{"compound": "alpha-cristobalite SiO2 (101) surface carrying 4.9 × 10¹⁴ single silanols/cm²", "system": "gain peak (mostly the O-H stretch of hydrogen-bonded OH bonded to Si) in the infrared difference spectrum (after less before, reacting groups only, field normal to the surface, 20 cm-1 line width) of the step O-H* + HfCp2Cl2 → O-Hf(C5H5)2Cl* + HCl, cell covering 1.6 square nanometres", "method": "r2SCAN+rVV10", "remark": "such values missed their lab check in r2SCAN+rVV10; the product may have lower forms", "harmonic wavenumber [cm-1]": 3558}
{"compound": "monoclinic HfO2", "space_group": "P21/c", "system": "defect pair of Nb incorporated on the Hf sublattice and Si incorporated on the Hf sublattice, total magnetic moment 1 μB for q = 0 and 2 μB for q = -1, metastable configuration at q = 0", "method": "DD-r2SCAN", "remark": "the host also self-traps holes; such values missed their lab check", "vertical emission energy if radiative (hole capture at charge -1) [eV]": 3.74, "vertical photoionization energy (hole release from charge 0) [eV]": 5.62}
{"compound": "4H-SiC(1-100) with an overlayer of SiO2", "system": "C atom (bonded to 4 Si at 1.82 to 2.00 Å; 2.0 Å from the defect's centre; 0.3 Å into the 4H-SiC from the interface) at a Si dangling bond (backed by three C) (charge -1; at the interface) in a stack", "method": "r2SCAN ΔSCF on HSE06 geometries", "remark": "atoms' shifts narrowly missed their lab check; one small model of the interface", "core-level C 1s binding-energy shift (relative to the same atom without the defect) [eV]": -1.01}
{"compound": "Ru2Al3", "space_group": "I4/mmm", "system": "Ta on Al's site, the lowest of the inequivalent sites, rich limits set by the pure elements or spontaneous vacancies, ignoring other compounds", "method": "optB86b-vdW on r2SCAN geometries", "remark": "not checked against measurements", "solution energy (Ru-rich, Ta from bulk Ta) [eV]": -1.26, "solution energy (Al-rich, Ta from bulk Ta) [eV]": -0.14}
{"compound": "gas-phase oxidative addition of HF to Pt(CH3)2 to form PtH(CH3)2F", "method": "r2SCAN-D4//ωB97X-D3(BJ)", "remark": "the same calculation in ωB97M-V missed its lab check on activation energies", "activation enthalpy at 298 K (from separated reactants, singlet path) [kJ/mol]": 19.0}
{"compound": "Cl/Al(100) (single adatom)", "method": "r2SCAN+rVV10", "distance to the nearest Al atom (at its lowest site) [Å]": 2.38, "height above the clean surface's outermost atom (at its lowest site) [Å]": 1.91, "magnitude of its Hirshfeld spin moment (at its lowest site) [μB]": 0.00}
{"compound": "amorphous indium gallium oxide with an atomic In:Ga ratio of 1:5", "system": "In atom (bonded to 5 O at 2.07 to 2.29 Å), no defects, quench #6", "method": "LAK on r2SCAN geometries", "remark": "such values missed their lab check, which had only other elements; a learned potential made the glass", "quadrupole coupling C_Q of ¹¹⁵In [MHz]": -280}
{"compound": "amorphous Ti42Si8N50 with one added Pd atom", "system": "initial guess: largest voids, structure relaxed, mean across sites", "method": "DFT (r2SCAN)", "remark": "a learned potential made the glass", "Bader charge of Pd (at rest) [e]": -0.61, "Bader volume of Pd (at rest) [Å³]": 21.2, "magnetic moment of Pd (at rest) [μB]": 0, "distance from Pd to its nearest atom (at rest) [Å]": 2.27}
{"compound": "CH4 adsorbed on the CH3-precovered Si-terminated NbSi2(10-12) surface (7.8 CH3/nm²)", "system": "1.53 nm² of surface per periodic cell", "method": "optB88-vdW//rev-vdW-DF2", "remark": "the same calculation in rev-vdW-DF2 missed its lab check on clean surfaces; the surface itself rearranges; may include a further rebuilding of the surface", "adsorption energy (negative if bound) [eV]": -0.20, "change in adsorption energy from the clean surface (positive if weaker) [eV]": -0.03}
{"compound": "amorphous Ta36Si14N50 with one added B atom", "system": "initial guess: largest voids, structure relaxed, mean across sites", "method": "DFT (r2SCAN)", "remark": "not checked against measurements; a learned potential made the glass; the glass settled further at some sites; an estimate, as the glass settled further at some sites", "solution energy (against bulk B) [eV]": 0.03}
{"compound": "monoclinic Ga2O3", "system": "defect pair of Be incorporated on the Ga sublattice and Ca incorporated on the Ga sublattice, q = -1, S = 1/2, 4-fold and 6-fold coordinated Ga sites with mean O–Ga distances of 1.84 and 2.00 Å, approximate C1 symmetry", "method": "hybrid DFT (HSE06)", "net spin on all the Be atoms [electrons]": -0.01, "net spin on all the Ca atoms [electrons]": 0.00, "net spin on all the Ga atoms [electrons]": -0.01, "net spin on all the O atoms [electrons]": 1.02}
{"compound": "Ag incorporated on the Si sublattice where Si-terminated CoSi2(111) meets β-Si3N4(0001) in a coincidence lattice", "system": "one solute atom per 0.49 nm², with Si3N4 strained -1.2% and -1.2% to fit a 4:1 surface-cell match at 0° rotation", "method": "DFT (r2SCAN)", "remark": "not checked against measurements; an idealized interface, with no sites tried inside the Si3N4; depends on the coverage, as the cell is narrow", "segregation energy from a substitutional site in bulk CoSi2 (negative if bound) (most stable site) [eV]": -0.56}
{"compound": "alpha-Al2O3", "space_group": "R-3c", "system": "defect pair of Ga incorporated on the Al sublattice and Mg incorporated on the Al sublattice, charge +2, spin 3/2, about C1 symmetry, nucleus: Al with 6 O at 1.83 to 2.00 Å, 2.0 Å from the atom with the most spin", "method": "PBEsol on HSE06 geometries", "remark": "the isotropic part lacks core polarization", "isotropic ²⁷Al hyperfine coupling a [MHz]": -11.5, "axial ²⁷Al hyperfine coupling b (A∥ = a + 2b) [MHz]": 0.02}
{"compound": "supported Sn_4 cluster on a single layer of MoSe2", "system": "most favorable adsorption geometry found, cluster unreacted with the surface", "method": "rev-vdW-DF2", "remark": "the same calculation in r2SCAN+rVV10 missed its lab check; a much lower form may have been missed; the heaped form may be barely stable, or a saddle; the flat form isn't level", "binding energy per atom against isolated adatoms (positive if bound) [eV]": 1.41, "energy to detach one atom as an isolated adatom [eV]": 2.14, "energy to split into adsorbed clusters of 2 and 2 atoms [eV]": 2.19}
{"compound": "amorphous In-Ga-Zn oxide (In:Ga:Zn = 2:3:1)", "system": "O atom (neighbours Ga at 1.86 Å (which has 5 O), Zn at 2.03 Å (5 O), In at 2.10 Å (6 O); 2.85 Å from the defect) at interstitial H (charge -1; as H on metal; nearest metals Zn at 1.7 Å, Zn at 2.0 Å, In at 2.4 Å, In at 2.8 Å and Ga at 3.6 Å)", "method": "HSE06 on r2SCAN geometries", "remark": "such values missed their lab check; a learned potential made the glass; usually not the lowest form at this charge; includes a lasting rearrangement of the glass", "quadrupole coupling C_Q of ¹⁷O [MHz]": 4.73, "field-gradient asymmetry η": 0.35}
{"compound": "one V atom on a free-standing 1H-MoSe2 sheet with an O impurity on one Se site of the upper surface", "system": "adsorption from the upper side, 81 sheet atoms per supercell", "method": "HSE06+rVV10 on r2SCAN+rVV10 geometries", "highest filled level relative to the vacuum (on the atom's side) [eV]": -4.34, "lowest empty level relative to the vacuum (on the atom's side) [eV]": -3.80}
{"compound": "bare GaAs(110) surface", "system": "recoil ejection of As from the surface, initial kinetic energy 10.06 eV on the highest As atom (As-Ga bonds to the surface: 3), velocity 50° from the outward normal at a random open azimuth, 1.35 nm² cell, 0 K, one trajectory", "method": "r2SCAN molecular dynamics", "force pulling the As back (at 139.68 fs) [eV/Å]": 0.65, "force pulling the As back (at 175.7 fs) [eV/Å]": 0.30}
{"compound": "fluorine-terminated bixbyite-type In2O3(111) with a F surface density of 3.4 nm⁻²", "system": "reaction In(en)* + 3 F* → In vacancy + InF3(en)(g) (en = ethylenediamine) at a top In atom (originally bonded to 3 O and 3 F), simulation cell with a 1.78 nm² cross-section parallel to the surface", "method": "ωB97M-V//r2SCAN+rVV10", "remark": "not checked against measurements", "desorption energy of the etch product [eV]": 6.12}
{"compound": "H interstitial in amorphous In-W-O (In:W = 14:1)", "system": "averaged across sites", "method": "hybrid DFT (HSE06)", "remark": "a learned potential made the glass; not checked against measurements; the RPA puts such levels lower in energy; single trapped electrons weren't searched, and may be lower in hybrids; some of its traps are shallow in r2SCAN, and may ionise in a larger cell", "transition level below conduction band (+1/-1) [eV]": -0.83, "transition level below conduction band (+1/-1, after any downhill hop at each charge) [eV]": -0.84}
{"compound": "amorphous InGaZnO4 with a low mass density of 4.75 g cm⁻³", "system": "In atom (neighbours O at 2.11, 2.13, 2.20, 2.24, 2.25 and 2.38 Å; nearest metal Ga at 3.04 Å; 3.68 Å from the defect) at interstitial H (charge 0; as a hydroxyl; nearest metals Ga at 2.4 Å, Zn at 2.6 Å, In at 2.7 Å, Ga at 3.2 Å and Zn at 3.2 Å)", "method": "DFT (r2SCAN)", "remark": "a learned potential made the glass; it may ionize in a larger cell", "net s spin on the atom (in its PAW sphere) [electrons]": 0.008, "net p spin on the atom (in its PAW sphere) [electrons]": 0.000, "net d spin on the atom (in its PAW sphere) [electrons]": 0.001}
{"compound": "wurtzite AlN", "system": "defect pair of S incorporated on the N sublattice and Ti incorporated on the Al sublattice, charge 0, spin 1, about C3v symmetry, nucleus: N with 4 Al at 1.93 to 1.94 Å and 1 Ti at 2.42 Å, 2.42 Å from the atom with the most spin", "method": "PBEsol on HSE06 geometries", "isotropic ¹⁴N hyperfine coupling a [MHz]": -1.09, "axial ¹⁴N hyperfine coupling b (A∥ = a + 2b) [MHz]": -0.37, "quadrupole coupling eQVzz/h of ¹⁴N [MHz]": 0.59, "net spin on the atom (in its Voronoi cell) [electrons]": 0.044}
{"compound": "4H-SiC", "system": "interstitial N, 4H polytype, neutral, 1 unpaired electron(s)", "method": "PBEsol (partly with r2SCAN force constants) + T-matrix", "remark": "not checked against measurements; leaves out scattering by the defect's spin or reorientation; from a small supercell, whose images affect the defect strongly", "lowest resonant phonon-scattering frequency (sharp or broad, from the scattering phase shifts) [THz]": 5.4}
{"compound": "amorphous gallium zinc oxide with an atomic Ga:Zn ratio of 1:1", "system": "O atom (of a hydroxyl; neighbours Zn at 1.94 Å (which has 4 O), Zn at 2.08 Å (4 O), Zn at 2.20 Å (4 O); H at 0.968 Å; 0.97 Å from the defect) at interstitial H (charge +1; as a hydroxyl; nearest metals Zn at 2.3 Å, Zn at 2.4 Å, Zn at 2.4 Å, Zn at 2.6 Å and Ga at 3.6 Å)", "method": "HSE06 ΔSCF on r2SCAN geometries", "remark": "a learned potential made the glass; without the cell's charged background, about 0.2 eV higher per unit of positive charge", "core-level O 1s binding-energy shift (relative to its element's mean in the defect-free film) [eV]": 1.74}
{"compound": "amorphous multicomponent oxide with In, Ga and Zn cations in a mole ratio of 1:1:2", "system": "nearest metal to an H on metal at an O vacancy holding two H (charge 0)", "method": "DFT (r2SCAN)", "remark": "such values missed their lab check, which had only other elements; a learned potential made the glass; some sites include a lasting rearrangement of the glass", "size of the quadrupole coupling C_Q of ¹¹⁵In (mean over 7 sites where that is In) [MHz]": 336, "size of the quadrupole coupling C_Q of ¹¹⁵In (lowest of 7 sites where that is In) [MHz]": 193, "size of the quadrupole coupling C_Q of ¹¹⁵In (highest of 7 sites where that is In) [MHz]": 506, "scatter (1σ) of the size of the quadrupole coupling C_Q of ¹¹⁵In (over 7 sites where that is In) [MHz]": 111}
{"compound": "wurtzite GaN", "space_group": "P63mc", "system": "Fe on Ga's site next to Ge on Ga's site, net spin 5 μB at charge +1 and 4 μB at charge 0", "method": "DFT (r2SCAN)", "remark": "such values missed their lab check", "relaxation energy (charge +1, from the geometry of charge 0) [eV]": 0.46, "Huang Rhys factor (charge +1, from the geometry of charge 0)": 7.0, "effective phonon energy (charge +1, along the +1/0 configuration coordinate) [meV]": 59, "relaxation energy (charge 0, from the geometry of charge +1) [eV]": 0.44, "Huang Rhys factor (charge 0, from the geometry of charge +1)": 6.9, "effective phonon energy (charge 0, along the +1/0 configuration coordinate) [meV]": 56}
{"compound": "gaseous V(SiH3)3", "system": "name: tris(silyl)vanadium", "method": "ωB97M-V//ωB97X-D3(BJ)", "change in the anion's energy on relaxing from the neutral's geometry (the anion is rearranged) [eV]": -1.64}
{"compound": "Si0.5Ge0.5(100)-(2×1):H, one H per dimer atom, with an added O areal density of 3.3 nm⁻²", "system": "recoil ejection of O from the surface, one trajectory with 12.35 eV imparted along the outward normal to O lying 1.36 Å below the uppermost atom and held to the surface by 2 O-Si bonds, 1.22 nm² surface cell at 0 K", "method": "r2SCAN molecular dynamics", "kinetic energy of the O along the normal (at 58.73 fs) [eV]": 0.58, "kinetic energy of the O along the normal (at 80.17 fs) [eV]": 0.47}
{"compound": "InN (P63mc) with Ge on 6.25% of the In sites (2.0×10²¹ cm⁻³)", "system": "periodic array of neutral dopants, at the undoped r2SCAN lattice, no spin-orbit coupling", "method": "TASK on r2SCAN geometries", "remark": "the same calculation in HSE06 missed its lab check", "optical effective mass along c (undoped host with as many electrons in rigid bands) [m_e]": 0.498, "optical effective mass perpendicular to c (undoped host with as many electrons in rigid bands) [m_e]": 0.539}
{"compound": "otherwise uncovered (001) face of silicon in its 2×1 reconstruction", "system": "band of the Si-Cl stretch of Cl bonded to Si (one mode per cell) at the reacting site before the step Cl* + H* → HCl(g) (at the two atoms of one dimer (Si-Cl and Si-H)), cell covering 2.4 square nanometres", "method": "DFT (PBEsol)", "remark": "not checked against measurements; rough, from few k-points", "infrared intensity (per cell, summed over both in-plane directions) [km/mol]": 57}
{"compound": "zinc-blende ZnS(110) with 1 ML of H2S (one per surface Zn), one-third dissociated into SH and H", "system": "band of the free S-H stretch of hydrogen-bonded SH2 bonded to Zn (one mode per cell) at the reacting site before the step S-H* + HfCl4 → S-HfCl3* + HCl, cell covering 1.2 square nanometres", "method": "DFT (PBEsol)", "harmonic wavenumber [cm-1]": 2574}
{"compound": "an As vacancy with added Cl near the interface of Al2O3 on As-terminated In0.5Ga0.5As(001)", "system": "1.1 Å into the In0.5Ga0.5As from interface 1, the upper As-terminated (001) face of In0.5Ga0.5As against Al2O3", "method": "HISS", "remark": "one site in one model; shallow levels aren't counted", "stable charge across the gap of In0.5Ga0.5As [e]": 2}
{"compound": "ZrO2 (polar orthorhombic, No. 29) doped with Sr and Mo on 3.12% and 3.12% of the cation sites respectively", "system": "zero stress, one Zr30SrMoO64 SQS supercell, coherent switching path through the t-phase", "method": "DFT (PBEsol)", "remark": "the same calculation in r2SCAN+rVV10 missed its lab check; real films switch at far lower fields", "intrinsic coercive field from the path's steepest slope (forward) [MV/cm]": 7.6, "intrinsic coercive field from the path's steepest slope (backward) [MV/cm]": 7.2}